Sc2CuAgO4 [P2/m] was studied in GGA-PBEsol, where its mixing energy relative to ScCuO2 and ScAgO2 in the R-3m structure equals 16.05 meV/atom.